First-principles data

C6H4NO2⁻ binding to [Cu(H2O)4]⁺ in water to give [Cu(C6H4NO2)(H2O)] with release of 3 H2O, ligand, in any protonation state: picolinate | DLPNO-CCSD(T)/CBS//B3LYP-D4 plus ωB97M-V/SMD solvation with no outer waters (remark: the same calculation in ωB97M-V/SMD missed its lab check; the method's mean absolute error on like measurements is 9.5 log units; a structure keeps a stray imaginary mode) | log10 of the binding constant at 25 °C: 14.6
the aqueous half-reaction [Ir(NH3)3(H2O)3]⁴⁺ + e⁻ ⇌ [Ir(NH3)3(H2O)3]³⁺ | PBE0-D3(BJ)/SMD//B3LYP-D4 with no outer waters and a literature proton hydration energy (remark: the same calculation in ωB97M-V/SMD missed its lab check; the method's mean absolute error on like measurements is 0.38 V) | standard reduction potential vs SHE: 2.93 V
antipolar orthorhombic (Pbca) HfO2 with Al on 12.5% of the cation sites and compensating vacancies on 3.12% of the O sites, with the dopants filling adjacent cation planes in turn, normal to the polar phase's b axis, no applied stress or strain, modeled with a Hf28Al4O62 cell | r2SCAN (remark: not checked against measurements) | shortest edge of the pseudocubic cell: 4.951 Å | middle edge of the pseudocubic cell: 5.032 Å | longest edge of the pseudocubic cell: 5.197 Å
YRhGe (space group Pnma), r2SCAN structure, axes b < a < c | r2SCAN + SOC + Boltzmann transport with a constant mean free path (remark: the same calculation in r2SCAN missed its lab check) | apparent carrier density from the size of the mean Hall coefficient at 295 K: 14.3 ×10²² cm⁻³ | Hall mobility at 295 K per nm of mean free path: 0.189 cm²/(V s)
bare Si(100) slab with p(2×2) dimer buckling, surface Si atom (bonded to 3 Si, and to As of the adsorbate; 0.2 Å below the adsorbate-free surface's top heavy atom) beside reacted AsH3 (split into AsH2 (on Si) and H (on Si)), surface concentration Γ = 0.85 nm⁻² | PBEsol ΔSCF on r2SCAN+rVV10 geometries (remark: its lab check passed, but had no case like this; other products may be lower) | core-level Si 2p3/2 binding energy (from the vacuum level of the adsorbate-free surface, calibrated to one measured line): 104.32 eV | core-level Si 2p3/2 binding-energy shift (relative to the substrate's own line): -0.02 eV
gas-phase ion-pair formation e⁻ + Htriaz → (CH3)2CHNNNH⁻ + iPr⁺ + e⁻, parent molecule: 1,3-diisopropyltriazene | B2GP-PLYP-D3(BJ)//ωB97X-D3(BJ) (remark: not checked against measurements) | thermochemical threshold energy at 0 K: 8.66 eV
β-Si3N4(0001) with 6.0 NH2/nm² and 6.0 NH/nm², band of the Si-N stretch of NH2 bonded to Si (mixed with the motion of the slab's own bonds; 3 modes per cell) at the reacting site before the step N-H* + Hf(NMe2)4 → N-Hf(NMe2)3* + HNMe2, simulation cell of 1.5 nm² | PBEsol (remark: not checked against measurements) | infrared intensity (per cell, field normal to the surface): 45 km/mol
HfF2Cl + Cl channel of gas-phase HfF2Cl2 dissociation | B2GP-PLYP-D3(BJ)//ωB97X-D3(BJ) (remark: not checked against measurements) | bond dissociation energy at 0 K: 5.28 eV
solution-phase reaction H2O2 + Al(OH)2(SbH2)(H2O) → H2O + Al(OH)2(OSbH2)(H2O) (solvent: water), solutes in molecular (undissociated) form, 1 M in pure water, implicit solvation only | PBE0-D3(BJ)/SMD//B3LYP-D4 (remark: checked against only a few measurements) | Gibbs energy of reaction at 25 °C: -410.6 kJ/mol
monoclinic HfO2 (space group P21/c), N on O's site, on the O site with 3 Hf neighbours at a mean 2.08 Å, net spin 1 μB at charge +6 and 0 μB at charge +5, in a metastable form at charge +5 | DD-r2SCAN (remark: it has rearranged away from the named sites; an unsure charge correction; other motions may carry the capture; such barriers missed their lab check, and real ones can be far lower) | Marcus capture barrier (electron capture at charge +6): 2.08 eV
Mo(NO)(a) → Mo(a) + NO(a) on the (110) face of molybdenum | harmonic transition-state theory on RPBE//rev-vdW-DF2 (remark: a ligand is bound by another atom than usual) | log10 of the forward rate constant in s⁻¹ (200 °C): 7.7 | log10 of the forward rate constant in s⁻¹ (300 °C): 8.6 | log10 of the forward rate constant in s⁻¹ (400 °C): 9.3
tetragonal BaTiO3 (space group P4mm), Si on Ba's site | r2SCAN with HSE06 band edges (remark: the perfect host is probably unstable at 0 K; a further charge may be stable) | highest stable charge: 2 e | lowest stable charge: 0.00 e